{"formula": "c-silicon", "case": "substitutional oxygen dopant (OSi), charge 0, C2v symmetry, local vibrational mode: the 2nd highest of 2, mostly of atoms other than the defect's O", "xc": "PBEsol at r²SCAN's lattice", "harmonic mode frequency ω (64-site supercell, Brillouin zone sampled at one point) [cm^-1]": 525}
{"formula": "hydroxylated monoclinic HfO2(-111), with 2.3 terminal OH and 2.3 bridging OH per nm²", "case": "band of the Hf-O stretch of OH bonded to Hf (mixed with the torsion of OH bonded to Hf; one mode per cell) at the reacting site before the step O-H* + SiMe2(NMe2)2 → O-SiMe2(NMe2)* + HNMe2, 1.3 nm² cell", "xc": "DFT (PBEsol)", "remark": "such values missed their lab check in r2SCAN+rVV10", "vibrational frequency in the harmonic approximation [cm^-1]": 508}